Relaxed structures from a DFT study of a Si dangling bond (backed by three Si) near the interface of HfSiO4 on Si(001)

They can include metastable forms and reference structures, such as a clean host or a free molecule. Learned potentials proposed many of the starting structures, and made any amorphous part.

A reaction's end (H5Hf19O88SSi123, net moment 1 μB), relaxed in r2SCAN:
236
Lattice="10.8885 0 0 0 10.8885 0 -1.2979 0.0441 32.6726" pbc="T T T"
O 9.248 1.455 0.135
O 1.212 3.962 0.055
O 3.598 6.838 0.062
Si 0.252 5.245 0.449
Si 4.83 5.795 0.431
Si 5.631 10.27 0.437
Si 8.104 2.523 0.627
Si 7.439 8.678 0.612
Si 10.351 0.372 0.683
Si 2.287 2.91 0.738
Si 2.555 7.945 0.719
Si 9.329 4.208 1.72
Si 6.482 1.263 1.758
Si 6.457 6.901 1.781
Si 3.845 9.556 1.841
Si 3.848 4.177 1.897
Si 9.193 9.596 1.874
Si 1.046 1.44 2.032
Si 1.107 6.749 2.052
Si 5.197 2.714 3.141
Si 7.895 5.52 3.075
Si 2.473 0.026 3.217
Si 10.565 8.202 3.21
Si 7.859 0.054 3.269
Si 10.584 2.875 3.276
Si 5.13 8.181 3.267
Si 2.51 5.456 3.377
Si 6.569 4.119 4.483
Si 3.81 1.416 4.564
Si 9.228 1.456 4.587
Si 9.196 6.849 4.552
Si 1.085 9.556 4.556
Si 6.503 9.564 4.608
Si 1.083 4.131 4.673
Si 3.827 6.86 4.682
Si 5.15 0.058 5.947
Si 10.618 0.066 5.901
Si 7.883 2.803 5.939
Si 5.224 5.464 5.924
Si 10.581 5.522 5.946
Si 7.869 8.203 5.949
Si 2.449 2.743 5.968
Si 2.429 8.23 5.972
Si 1.078 1.39 7.321
Si 6.521 1.429 7.286
Si 3.829 4.132 7.279
Si 9.243 4.15 7.319
Si 6.535 6.836 7.329
Si 1.057 6.871 7.306
Si 3.793 9.595 7.328
Si 9.254 9.589 7.264
Si 7.888 0.054 8.623
Si 5.176 2.79 8.649
Si 2.451 5.502 8.62
Si -0.29 8.241 8.649
Si 2.435 0.052 8.699
Si -0.281 2.776 8.667
Si 7.896 5.497 8.7
Si 5.159 8.214 8.672
Si 3.826 1.444 10.007
Si 9.219 1.409 10.01
Si 1.113 4.149 9.998
Si 6.516 4.135 10.047
Si 3.778 6.854 10.023
Si 9.255 6.89 10.027
Si 1.065 9.564 10.039
Si 6.546 9.588 10.013
Si -0.242 5.528 11.34
Si -0.314 0.044 11.36
Si 5.187 0.086 11.351
Si 7.859 2.749 11.398
Si 2.492 2.814 11.367
Si 5.147 5.51 11.388
Si 2.427 8.208 11.405
Si 7.887 8.228 11.404
Si 1.102 1.415 12.622
Si 9.269 4.158 12.639
Si 3.825 9.618 12.682
Si 6.49 1.405 12.813
Si 3.833 4.156 12.801
Si 1.075 6.845 12.795
Si 6.493 6.872 12.751
Si 9.237 9.595 12.781
Si -0.226 2.795 13.922
Si 2.439 0.078 13.996
Si 7.869 5.445 14.015
Si -0.304 8.214 14.142
Si 5.157 8.302 14.102
Si 7.852 0.034 14.171
Si 5.146 2.779 14.218
Si 2.461 5.501 14.169
Si 9.312 1.489 15.287
Si 1.069 4.065 15.414
Si 9.111 6.867 15.404
Si 1.149 9.605 15.405
Si 3.661 1.413 15.504
Si 6.617 4.102 15.528
Si 3.812 6.941 15.489
Si 6.506 9.576 15.622
Si 5.718 6.049 16.405
Si -0.141 0.232 16.603
Si -0.489 5.335 16.558
Si 8.355 2.998 16.799
Si 7.377 7.704 16.822
Si 2.722 8.553 16.831
Si 4.885 10.817 16.82
Si 2.014 2.469 16.901
O 9.382 4.223 17.219
O 0.882 1.307 17.395
O 3.858 9.645 17.518
H 9.957 10.372 17.612
O 0.322 6.199 17.666
O 5.344 0.833 18.12
O 8.206 2.104 18.131
O 2.09 8.195 18.302
O 2.399 2.963 18.395
O 7.68 7.816 18.424
S 6.871 5.205 18.989
H 5.719 5.881 19.103
Hf 0.564 7.157 19.322
O 3.135 0.596 19.622
Si 4.761 0.974 19.616
O -0.316 0.393 19.848
O 9.901 8.509 19.797
H 6.574 4.313 19.936
Hf 3.193 9.372 19.924
Hf 8.855 1.662 19.965
Hf 1.497 2.023 19.961
O 9.809 5.835 20.007
O -0.103 3.218 20.128
O 4.121 7.661 20.128
O 7.506 0.347 20.291
O 5.04 2.42 20.271
O 4.2 4.988 20.306
Hf 8.184 7.208 20.296
O 1.869 6.24 20.405
O 1.261 9.176 20.361
Si -0.246 9.786 20.536
O 5.19 10.503 20.465
O 8.377 3.558 20.55
Si 9.762 4.348 20.748
Si 3.435 6.335 20.812
O 2.629 3.088 21.14
Si 4.155 3.559 21.073
O 7.557 8.923 21.234
Si 6.614 10.314 21.428
O 6.993 6.215 21.748
O 1.365 0.885 21.89
O 9.329 1.603 22.114
O 3.165 9.728 22.068
O -0.65 9.853 22.094
O -0.861 4.701 22.312
O 9.259 7.296 22.312
O 3.59 6.54 22.383
O 4.861 3.85 22.535
O 6.909 0.52 22.642
O 5.724 9.21 22.608
Si 2.652 0.261 22.728
O 3.817 1.324 22.933
Si 8.005 1.626 23.123
Si 9.663 6.005 23.22
Hf 7.333 7.963 23.168
Hf -0.195 0.353 23.331
O 7.309 3.063 23.371
Hf 6.542 5.015 23.387
Hf 4.137 8.169 23.372
O 5.73 6.953 23.958
O 8.268 5.825 24.071
O 2.083 7.991 24.055
O 1.842 10.876 24.12
Hf 4.554 2.645 24.228
O 0.034 6.207 24.188
O 8.887 0.959 24.358
O 7.87 9.089 24.644
Si 1.337 6.811 24.901
O 5.655 1.257 25.034
O -0.238 9.998 24.981
O 5.601 4.348 25.196
O 2.43 5.646 25.217
O 3.98 9.216 25.186
O 2.99 3.089 25.349
Hf 1.741 9.418 25.751
Hf 8.845 10.282 25.8
Si 2.513 4.375 26.218
O 0.964 7.661 26.23
Si 5.904 1.07 26.598
Si 4.529 9.253 26.714
O 7.443 0.654 26.921
O -1.062 1.166 26.95
O 1.052 4.273 26.94
O 5.655 8.15 27.082
O 5.059 10.71 27.128
Hf 5.698 4.402 27.241
O 1.209 10.629 27.236
O 5.625 2.471 27.316
O 8.967 9.143 27.413
O 3.574 4.598 27.456
O 3.155 9.08 27.536
O 7.618 4.713 27.741
Si 0.203 0.776 27.821
O 1.122 2.017 28.402
Si 5.795 7.641 28.641
Hf 8.403 1.093 28.677
O 5.177 6.136 28.659
Hf 0.591 4.095 28.787
O 9.563 3.207 28.889
Si 8.464 8.882 28.917
Si 8.642 4.601 28.989
O 7.377 7.668 29.026
O 3.528 0.847 29.062
O -0.927 5.612 29.061
O -0.597 0.301 29.186
O 5.246 3.802 29.54
O 7.834 10.263 29.468
Si 2.302 1.697 29.583
O 1.617 5.719 29.642
O 4.9 8.561 29.601
Hf 3.669 5.044 29.706
Hf 3.346 9.78 29.667
O 7.171 2.073 29.787
O -1.089 8.511 29.828
O 2.401 3.309 29.901
O 1.613 8.778 29.93
O 7.718 4.553 30.332
Si 6.545 3.399 30.428
Hf 0.178 7.025 30.397
O 1.569 0.676 30.617
Hf 0.19 10.107 30.744
O 3.979 5.394 31.59
O 3.851 10.279 31.559
O -0.957 6.117 31.718
H 6.568 8.321 31.916
O 6.102 3.201 31.961
O -1.049 10.808 32.041
O 0.398 8.437 32.06
H 1.699 2.25 32.324

A reaction's end (H5Hf19O88SSi123, net moment 1 μB), relaxed in r2SCAN:
236
Lattice="10.8885 0 0 0 10.8885 0 -1.2979 0.0441 32.6726" pbc="T T T"
O 9.256 1.439 0.134
O 1.227 3.946 0.056
O 3.607 6.826 0.069
Si 4.837 5.78 0.438
Si 5.639 10.251 0.44
Si 0.264 5.224 0.458
Si 8.113 2.507 0.631
Si 7.448 8.658 0.617
Si 10.359 0.357 0.69
Si 2.299 2.891 0.743
Si 2.56 7.931 0.72
Si 9.343 4.184 1.731
Si 6.496 1.241 1.766
Si 6.471 6.879 1.788
Si 3.857 9.534 1.849
Si 3.862 4.155 1.903
Si 9.205 9.575 1.88
Si 1.06 1.419 2.039
Si 1.121 6.729 2.059
Si 7.91 5.497 3.086
Si 2.487 0.005 3.227
Si 5.212 2.692 3.15
Si 10.579 8.18 3.22
Si 7.875 0.03 3.28
Si 10.601 2.85 3.289
Si 5.145 8.156 3.278
Si 2.526 5.434 3.385
Si 6.589 4.09 4.496
Si 3.83 1.389 4.577
Si 9.249 1.427 4.603
Si 9.216 6.822 4.565
Si 1.106 9.529 4.568
Si 6.523 9.535 4.621
Si 1.104 4.105 4.686
Si 3.848 6.83 4.698
Si 10.641 0.035 5.919
Si 5.248 5.431 5.943
Si 5.171 0.029 5.961
Si 2.471 2.714 5.984
Si 7.904 2.774 5.954
Si 10.602 5.495 5.961
Si 2.451 8.202 5.987
Si 7.89 8.172 5.965
Si 1.105 1.357 7.34
Si 6.547 1.396 7.302
Si 3.857 4.094 7.302
Si 9.268 4.118 7.335
Si 1.083 6.839 7.323
Si 6.563 6.8 7.349
Si 3.818 9.562 7.345
Si 9.281 9.553 7.284
Si 7.913 0.019 8.639
Si 2.482 5.471 8.635
Si 2.463 0.016 8.722
Si -0.254 2.743 8.682
Si 5.204 2.745 8.676
Si 7.925 5.461 8.726
Si -0.261 8.204 8.673
Si 5.187 8.178 8.689
Si 3.864 1.389 10.041
Si 9.249 1.371 10.022
Si 1.149 4.112 10.01
Si 3.809 6.817 10.044
Si 6.578 9.544 10.031
Si 6.544 4.093 10.071
Si 9.293 6.848 10.057
Si 1.099 9.523 10.066
Si 5.22 0.016 11.387
Si 7.888 2.702 11.411
Si 2.526 2.776 11.377
Si -0.19 5.488 11.361
Si 5.175 5.475 11.409
Si 2.465 8.165 11.435
Si 7.917 8.188 11.423
Si -0.284 10.895 11.371
Si 1.144 1.37 12.623
Si 9.317 4.106 12.636
Si 3.863 9.55 12.743
Si 6.524 1.349 12.829
Si 3.856 4.122 12.819
Si 1.126 6.801 12.832
Si 6.521 6.836 12.773
Si 9.269 9.558 12.797
Si -0.181 2.748 13.909
Si 2.474 0.049 13.995
Si 7.934 5.417 13.978
Si -0.257 8.186 14.146
Si 5.168 2.72 14.201
Si 2.507 5.461 14.222
Si 5.202 8.215 14.171
Si 7.882 10.871 14.197
Si 9.387 1.423 15.275
Si 1.083 4.014 15.422
Si 6.697 4.024 15.437
Si 9.161 6.831 15.392
Si 1.204 9.572 15.405
Si 3.685 1.379 15.512
Si 3.873 6.853 15.611
Si 6.538 9.528 15.669
Si 5.842 5.94 16.433
Si -0.079 0.185 16.612
Si -0.471 5.293 16.559
Si 8.403 2.931 16.728
Si 7.434 7.644 16.807
Si 2.753 8.524 16.841
Si 4.904 10.796 16.836
Si 2.035 2.441 16.898
O 9.344 4.215 17.221
O 0.918 1.274 17.427
O 3.865 9.634 17.556
H 10.011 10.32 17.611
O 0.326 6.151 17.688
O 5.324 0.849 18.129
O 8.161 2.085 18.081
H 7.516 4.903 18.265
O 2.071 8.196 18.3
O 2.386 2.989 18.388
O 7.669 7.607 18.445
H 5.889 3.924 18.719
S 6.268 5.217 18.681
Hf 0.528 7.191 19.296
O 3.094 0.637 19.621
Si 4.717 1.006 19.613
O -0.371 0.467 19.833
O 9.87 8.578 19.779
Hf 8.785 1.733 19.941
Hf 1.438 2.067 19.936
Hf 3.159 9.41 19.893
O 9.733 5.894 19.977
O -0.18 3.265 20.11
O 4.992 2.47 20.236
O 4.08 7.707 20.159
O 7.444 0.414 20.294
O 4.145 5.022 20.284
O 1.227 9.253 20.32
O 8.266 3.651 20.438
O 1.818 6.296 20.412
Hf 8.19 7.318 20.355
Si -0.274 9.86 20.512
O 5.145 10.547 20.479
Si 9.665 4.4 20.7
Si 3.392 6.371 20.809
O 2.578 3.127 21.124
Si 4.104 3.596 21.059
O 7.549 9.011 21.261
Si 6.568 10.379 21.443
O 6.987 6.255 21.666
O 1.329 0.93 21.875
O 9.282 1.674 22.091
O 3.123 9.763 22.058
O -0.68 9.913 22.07
O 9.918 4.743 22.272
O 9.242 7.368 22.327
O 3.55 6.542 22.384
O 4.82 3.884 22.515
O 5.692 9.256 22.607
Si 2.617 0.302 22.71
O 6.867 0.582 22.653
O 3.786 1.362 22.916
Si 7.975 1.684 23.114
Si 9.615 6.043 23.204
Hf 7.298 8.018 23.194
Hf -0.226 0.405 23.315
Hf 6.495 5.056 23.334
Hf 4.082 8.204 23.332
O 7.281 3.124 23.352
O 5.694 6.983 23.91
O 8.206 5.9 24.041
O 2.034 8.011 24.026
O 1.809 10.914 24.104
Hf 4.529 2.679 24.218
O -0.002 6.2 24.164
O 8.862 1.015 24.345
O 7.808 9.152 24.657
Si 1.294 6.829 24.878
O 5.636 1.295 25.02
O -0.276 10.037 24.953
O 5.581 4.386 25.168
O 2.39 5.673 25.213
O 3.943 9.218 25.161
O 2.966 3.121 25.337
Hf 1.709 9.439 25.728
Hf 8.824 10.338 25.798
Si 2.487 4.402 26.213
O 0.912 7.689 26.198
Si 5.875 1.096 26.585
Si 4.5 9.26 26.69
O 7.417 0.701 26.922
O 1.032 4.286 26.943
O 9.807 1.185 26.951
O 5.621 8.149 27.053
O 5.047 10.715 27.09
Hf 5.678 4.423 27.22
O 1.178 10.64 27.215
O 5.568 2.494 27.298
O 3.556 4.626 27.444
O 8.954 9.187 27.402
O 3.127 9.099 27.515
O 7.6 4.707 27.732
Si 0.183 0.786 27.821
O 1.111 2.022 28.396
O 5.171 6.141 28.649
Si 5.781 7.649 28.616
Hf 8.385 1.102 28.684
Hf 0.575 4.098 28.791
O 9.545 3.207 28.893
Si 8.454 8.896 28.904
O 3.524 0.852 29.048
Si 8.622 4.601 28.984
O 7.366 7.681 28.986
O -0.947 5.612 29.056
O -0.609 0.308 29.186
O 5.227 3.807 29.544
O 7.819 10.27 29.469
Si 2.297 1.7 29.571
O 1.599 5.719 29.646
O 4.889 8.572 29.575
Hf 3.658 5.05 29.706
Hf 3.336 9.788 29.669
O 7.146 2.08 29.78
O -1.103 8.512 29.817
O 2.392 3.312 29.893
O 1.606 8.778 29.921
O 7.698 4.559 30.326
Si 6.526 3.405 30.432
Hf 0.159 7.02 30.4
O 1.571 0.666 30.599
Hf 0.185 10.101 30.736
O 3.977 5.388 31.588
O 3.852 10.269 31.56
O -0.958 6.098 31.723
H 6.576 8.3 31.92
O 6.106 3.194 31.969
O -1.042 10.795 32.045
O 0.402 8.424 32.056
H 1.709 2.231 32.326

A reaction's end (H5Hf19O88SSi123, net moment 1 μB), relaxed in r2SCAN:
236
Lattice="10.8885 0 0 0 10.8885 0 -1.2979 0.0441 32.6726" pbc="T T T"
O 9.26 1.445 0.139
O 1.226 3.948 0.06
O 3.61 6.831 0.069
Si 4.84 5.784 0.425
Si 5.639 10.257 0.437
Si 0.266 5.23 0.453
Si 8.116 2.514 0.627
Si 7.45 8.666 0.612
Si 10.361 0.362 0.69
Si 2.303 2.895 0.739
Si 2.562 7.935 0.717
Si 9.345 4.192 1.727
Si 6.497 1.249 1.76
Si 6.471 6.886 1.779
Si 3.857 9.54 1.846
Si 3.865 4.163 1.896
Si 9.204 9.582 1.877
Si 1.062 1.426 2.037
Si 1.123 6.734 2.056
Si 5.213 2.7 3.142
Si 7.91 5.506 3.078
Si 2.489 0.011 3.221
Si 10.581 8.187 3.212
Si 7.874 0.039 3.273
Si 10.601 2.859 3.283
Si 5.146 8.162 3.27
Si 2.529 5.441 3.379
Si 6.588 4.102 4.488
Si 3.83 1.399 4.566
Si 9.248 1.437 4.594
Si 9.215 6.833 4.555
Si 1.104 9.538 4.561
Si 6.521 9.545 4.611
Si 1.103 4.114 4.677
Si 3.848 6.839 4.691
Si 5.17 0.04 5.95
Si 10.64 0.046 5.91
Si 7.904 2.786 5.944
Si 5.247 5.441 5.937
Si 10.601 5.506 5.95
Si 2.471 2.723 5.973
Si 2.449 8.212 5.978
Si 7.891 8.185 5.952
Si 1.105 1.368 7.327
Si 6.544 1.41 7.289
Si 3.85 4.104 7.292
Si 9.268 4.13 7.323
Si 6.566 6.816 7.335
Si 1.079 6.85 7.312
Si 3.817 9.575 7.333
Si 9.277 9.566 7.274
Si 7.911 0.037 8.626
Si 2.473 5.48 8.627
Si 2.462 0.03 8.71
Si -0.251 2.758 8.669
Si 5.2 2.758 8.665
Si 7.928 5.477 8.712
Si -0.265 8.216 8.662
Si 5.188 8.193 8.673
Si 3.856 1.406 10.034
Si 9.248 1.391 10.005
Si 1.142 4.123 10.011
Si 6.538 4.117 10.049
Si 3.81 6.83 10.021
Si 1.095 9.537 10.049
Si 6.572 9.568 10.016
Si 9.293 6.86 10.053
Si -0.286 0.027 11.355
Si 5.214 0.035 11.384
Si 7.884 2.73 11.388
Si 2.527 2.795 11.381
Si -0.195 5.503 11.377
Si 5.166 5.487 11.397
Si 2.466 8.175 11.41
Si 7.918 8.213 11.406
Si 1.135 1.389 12.619
Si 9.282 4.126 12.652
Si 6.5 6.869 12.749
Si 3.853 9.552 12.728
Si 6.527 1.389 12.801
Si 3.86 4.141 12.827
Si 1.16 6.809 12.829
Si 9.275 9.573 12.777
Si -0.186 2.774 13.919
Si 2.458 0.041 14
Si 7.943 5.517 13.966
Si -0.232 8.202 14.114
Si 7.889 0.024 14.15
Si 5.166 2.734 14.199
Si 5.183 8.245 14.176
Si 2.548 5.484 14.266
Si 9.361 1.457 15.264
Si 1.085 4.041 15.429
Si 9.191 6.879 15.369
Si 1.191 9.566 15.402
Si 3.671 1.383 15.486
Si 6.538 9.599 15.609
Si 3.948 6.853 15.69
Si 6.278 3.776 16.015
Si -0.115 0.186 16.603
Si -0.483 5.315 16.562
Si 5.95 6.009 16.714
Si 8.379 2.922 16.786
Si 7.52 7.791 16.774
Si 4.895 10.808 16.831
Si 2.022 2.44 16.903
Si 2.752 8.53 16.862
H 5.319 3.265 17.061
O 9.318 4.237 17.18
O 0.905 1.265 17.379
O 3.871 9.638 17.527
H 9.987 10.327 17.614
O 0.313 6.175 17.681
O 5.34 0.815 18.133
O 8.336 1.999 18.101
H 7.621 4.979 18.328
O 2.042 8.234 18.308
O 2.358 2.971 18.393
O 7.831 7.961 18.357
S 6.425 5.377 18.812
Hf 0.515 7.196 19.318
O 3.097 0.63 19.611
Si 4.726 1.002 19.614
O 9.878 8.548 19.83
O -0.351 0.435 19.875
O 9.705 5.878 19.939
Hf 8.81 1.702 19.997
Hf 1.454 2.066 19.98
Hf 3.153 9.419 19.96
O -0.164 3.259 20.114
O 4.065 7.705 20.144
O 5.004 2.45 20.248
Hf 8.109 7.274 20.24
O 7.444 0.395 20.307
O 4.13 5.031 20.287
O 1.806 6.292 20.419
O 1.227 9.221 20.38
O 8.282 3.619 20.465
O 5.136 10.538 20.486
Si -0.278 9.829 20.561
Si 9.671 4.394 20.69
Si 3.383 6.37 20.811
Si 4.137 3.601 21.04
O 2.608 3.118 21.136
O 7.507 8.959 21.209
Si 6.567 10.351 21.436
O 6.96 6.238 21.687
O 1.336 0.927 21.913
O 9.291 1.661 22.139
O 3.128 9.762 22.09
O -0.689 9.902 22.118
O 9.957 4.744 22.252
O 9.219 7.341 22.272
O 3.544 6.562 22.384
O 4.837 3.885 22.507
O 5.692 9.234 22.606
Si 2.623 0.3 22.75
O 6.885 0.53 22.666
O 3.801 1.351 22.936
Si 7.966 1.65 23.144
Hf 7.311 7.985 23.146
Si 9.623 6.044 23.172
Hf 6.506 5.049 23.324
Hf -0.223 0.398 23.352
O 7.246 3.076 23.38
Hf 4.105 8.188 23.364
O 5.706 6.966 23.923
O 8.229 5.869 24.025
O 2.049 8.015 24.048
O 0.002 6.23 24.137
O 1.816 10.912 24.142
Hf 4.571 2.673 24.208
O 8.853 0.983 24.377
O 7.847 9.097 24.633
Si 1.298 6.824 24.876
O 5.647 1.271 25.03
O -0.264 10.022 24.987
O 5.592 4.385 25.179
O 2.389 5.659 25.2
O 3.953 9.216 25.186
O 3.001 3.114 25.328
Hf 1.711 9.424 25.75
Hf 8.815 10.287 25.8
Si 2.504 4.389 26.2
O 0.92 7.667 26.209
Si 5.882 1.084 26.594
Si 4.507 9.264 26.711
O 7.415 0.651 26.93
O 1.047 4.266 26.93
O 9.805 1.163 26.958
O 5.644 8.17 27.081
O 5.023 10.729 27.115
Hf 5.691 4.421 27.211
O 5.614 2.49 27.306
O 1.18 10.61 27.257
O 3.565 4.619 27.44
O 8.949 9.151 27.415
O 3.138 9.08 27.541
O 7.609 4.723 27.73
Si 0.18 0.771 27.83
O 1.109 2.012 28.398
O 5.169 6.142 28.648
Si 5.784 7.647 28.637
Hf 8.382 1.091 28.68
Hf 0.581 4.093 28.776
O 9.55 3.212 28.88
Si 8.452 8.883 28.919
Si 8.63 4.606 28.979
O 7.365 7.67 29.023
O 3.523 0.848 29.059
O -0.937 5.616 29.056
O -0.616 0.309 29.2
O 5.233 3.803 29.547
O 7.82 10.261 29.477
Si 2.294 1.695 29.573
O 1.606 5.715 29.637
O 4.889 8.563 29.602
Hf 3.663 5.043 29.693
Hf 3.333 9.78 29.666
O 7.159 2.075 29.792
O -1.1 8.509 29.828
O 2.391 3.308 29.889
O 1.605 8.769 29.93
O 7.708 4.559 30.324
Si 6.535 3.405 30.429
Hf 0.169 7.017 30.391
O 1.567 0.664 30.606
Hf 0.184 10.098 30.739
O 3.978 5.39 31.581
O 3.849 10.274 31.563
O -0.953 6.101 31.721
H 6.582 8.308 31.916
O 6.112 3.204 31.969
O 0.4 8.425 32.062
O -1.038 10.794 32.053
H 1.713 2.234 32.325

A reaction's end (H5Hf19O88SSi123, net moment 1 μB), relaxed in r2SCAN:
236
Lattice="10.8885 0 0 0 10.8885 0 -1.2979 0.0441 32.6726" pbc="T T T"
O 1.207 3.937 0.041
O 9.241 1.427 0.121
O 3.591 6.813 0.062
Si 0.246 5.216 0.442
Si 4.823 5.769 0.428
Si 5.623 10.239 0.417
Si 8.098 2.495 0.62
Si 7.431 8.645 0.598
Si 10.345 0.346 0.676
Si 2.279 2.88 0.726
Si 2.546 7.921 0.709
Si 6.477 1.227 1.747
Si 9.327 4.175 1.716
Si 6.454 6.869 1.775
Si 3.842 9.526 1.831
Si 3.843 4.142 1.887
Si 9.186 9.563 1.861
Si 1.041 1.411 2.026
Si 1.102 6.719 2.044
Si 5.192 2.677 3.132
Si 7.891 5.485 3.07
Si 10.557 8.167 3.203
Si 2.468 10.882 3.209
Si 7.854 0.017 3.261
Si 10.58 2.841 3.274
Si 5.126 8.148 3.26
Si 2.506 5.421 3.368
Si 6.568 4.077 4.475
Si 9.194 6.811 4.549
Si 1.084 9.518 4.548
Si 3.809 1.378 4.559
Si 9.226 1.415 4.582
Si 6.501 9.526 4.605
Si 1.081 4.095 4.67
Si 3.826 6.82 4.676
Si 5.148 0.018 5.944
Si 10.617 0.024 5.897
Si 7.882 2.761 5.935
Si 5.225 5.419 5.915
Si 10.578 5.483 5.945
Si 7.867 8.161 5.948
Si 2.447 2.702 5.965
Si 2.427 8.189 5.966
Si 1.078 1.345 7.318
Si 6.524 1.385 7.284
Si 3.832 4.088 7.274
Si 9.244 4.104 7.318
Si 1.059 6.829 7.304
Si 6.535 6.785 7.323
Si 3.792 9.549 7.325
Si 9.257 9.545 7.264
Si 5.178 2.743 8.648
Si 2.454 5.457 8.615
Si 7.888 10.895 8.624
Si -0.279 2.728 8.667
Si 7.896 5.448 8.702
Si -0.286 8.196 8.652
Si 5.157 8.16 8.666
Si 2.435 10.894 8.699
Si 3.834 1.387 10.007
Si 9.219 1.362 10.012
Si 1.124 4.099 9.992
Si 3.774 6.807 10.025
Si 9.263 6.838 10.026
Si 1.068 9.518 10.048
Si 6.549 9.525 10.006
Si 6.514 4.085 10.05
Si -0.235 5.47 11.335
Si 5.191 10.902 11.347
Si 7.855 2.695 11.404
Si 2.506 2.765 11.361
Si 5.143 5.464 11.391
Si 2.428 8.156 11.42
Si 7.893 8.172 11.403
Si -0.315 10.885 11.367
Si 1.111 1.373 12.614
Si 9.253 4.123 12.635
Si 3.836 9.559 12.705
Si 6.487 1.333 12.81
Si 3.843 4.103 12.808
Si 1.071 6.787 12.804
Si 6.492 6.827 12.752
Si 9.232 9.541 12.788
Si -0.221 2.762 13.899
Si 2.438 0.031 14.003
Si 7.832 5.38 14.017
Si 5.184 8.26 14.129
Si 5.161 2.707 14.207
Si 2.465 5.443 14.179
Si -0.324 8.149 14.154
Si 7.851 10.86 14.189
Si 9.355 1.42 15.253
Si 1.054 4.024 15.414
Si 9.083 6.78 15.406
Si 1.137 9.55 15.401
Si 3.661 1.375 15.503
Si 6.682 3.944 15.496
Si 3.793 6.921 15.487
Si 6.529 9.514 15.693
Si -0.136 0.172 16.59
Si -0.497 5.285 16.584
Si 8.414 2.915 16.751
Si 2.712 8.537 16.829
Si 4.884 10.799 16.837
Si 1.991 2.428 16.892
Si 7.381 7.568 16.882
Si 5.373 6.35 17.065
O 9.382 4.168 17.25
O 0.888 1.246 17.365
O 3.834 9.644 17.539
S 5.292 4.25 17.625
H 9.955 10.326 17.605
O 0.304 6.183 17.677
O 5.312 0.838 18.131
O 8.177 2.032 18.077
H 4.888 6.993 18.319
O 2.124 8.154 18.317
O 2.308 2.979 18.383
O 7.703 7.536 18.495
H 6.273 4.267 18.557
Hf 0.554 7.175 19.314
O 3.1 0.656 19.645
Si 4.729 1.011 19.625
O -0.359 0.467 19.838
O 9.895 8.572 19.784
Hf 8.787 1.728 19.947
Hf 3.17 9.425 19.917
Hf 1.456 2.099 19.993
O 9.782 5.893 20.012
O -0.175 3.264 20.157
O 7.45 0.402 20.3
O 5.031 2.458 20.26
O 4.255 5.07 20.337
O 1.242 9.252 20.316
O 8.262 3.655 20.41
O 1.854 6.255 20.4
Hf 8.229 7.305 20.39
O 4.064 7.76 20.392
Si -0.261 9.862 20.512
O 5.15 10.539 20.477
Si 9.656 4.397 20.718
Si 3.4 6.343 20.891
O 2.633 3.175 21.116
Si 4.173 3.617 21.056
O 7.563 9.005 21.276
Si 6.573 10.371 21.452
O 7.015 6.223 21.65
O 1.331 0.969 21.907
O 9.283 1.669 22.096
O 3.11 9.795 22.078
O -0.654 9.914 22.073
O 9.876 4.732 22.298
O 9.254 7.373 22.359
O 4.86 3.871 22.532
O 3.477 6.454 22.48
O 5.694 9.258 22.607
Si 2.615 0.327 22.74
O 6.867 0.587 22.654
O 3.786 1.382 22.933
Si 7.976 1.684 23.12
Si 9.608 6.04 23.229
Hf 7.293 8.022 23.205
Hf -0.229 0.409 23.325
Hf 6.508 5.051 23.335
Hf 4.058 8.188 23.288
O 7.31 3.131 23.366
O 5.684 6.974 23.873
O 2.011 8.02 24.02
O 1.804 0.046 24.13
O 8.199 5.921 24.067
Hf 4.53 2.692 24.232
O 0.002 6.173 24.178
O 8.861 1.011 24.351
O 7.786 9.157 24.67
Si 1.291 6.829 24.88
O 5.648 1.304 25.012
O -0.282 10.031 24.956
O 3.949 9.185 25.129
O 5.587 4.391 25.177
O 2.395 5.686 25.231
O 2.959 3.127 25.344
Hf 1.706 9.434 25.727
Hf 8.82 10.336 25.8
Si 2.481 4.407 26.218
O 0.903 7.689 26.198
Si 5.872 1.091 26.577
Si 4.504 9.242 26.656
O 7.412 0.701 26.926
O 1.023 4.288 26.944
O 9.803 1.18 26.951
O 5.621 8.132 27.04
O 5.047 10.698 27.057
Hf 5.673 4.415 27.222
O 1.167 10.618 27.232
O 5.551 2.484 27.295
O 8.946 9.186 27.405
O 3.548 4.622 27.453
O 3.13 9.092 27.487
O 7.595 4.695 27.733
Si 0.177 0.777 27.821
O 1.108 2.016 28.386
O 5.168 6.135 28.648
Si 5.775 7.643 28.605
Hf 8.379 1.099 28.685
Hf 0.569 4.089 28.789
O 9.539 3.2 28.897
Si 8.444 8.894 28.904
O 3.523 0.846 29.028
Si 8.616 4.593 28.985
O 7.358 7.678 28.984
O -0.954 5.606 29.053
O -0.617 0.309 29.19
O 5.22 3.802 29.54
O 7.811 10.267 29.473
Si 2.297 1.693 29.557
O 1.591 5.711 29.644
O 4.879 8.569 29.558
Hf 3.325 9.781 29.642
Hf 3.651 5.044 29.698
O 7.138 2.075 29.78
O -1.111 8.509 29.814
O 2.388 3.303 29.887
O 1.598 8.767 29.905
O 7.691 4.554 30.327
Si 6.517 3.401 30.428
Hf 0.15 7.013 30.388
O 1.573 0.654 30.583
Hf 0.183 10.094 30.727
O 3.84 10.257 31.538
O 3.969 5.38 31.582
O -0.972 6.095 31.712
H 6.56 8.281 31.904
O 6.091 3.189 31.963
O 0.394 8.415 32.045
O -1.045 10.787 32.037
H 1.684 2.216 32.31
